Simulation summary

Task: estimate the MS-PBEl result for Ti3Ir2CoInGaAl in Pm (remark: doubtful: it includes the strain energy of another functional's geometry).
Answer: enthalpy of mixing ΔH_mix from the Amm2 end members Ti3Ir2CoGa2Al and Ti3Ir2CoIn2Al 1.344 meV atom⁻¹